Calculations on the point defect V_O^{0} (site 1 of 3) in BiNO4 [Aem2, No. 39] (48-atom cell, chemical potentials of the pure elements) with HSE06+D3(BJ) (remark: doubtful: it includes the strain energy of another functional's geometry) yield a ΔE_f of 3.62 eV.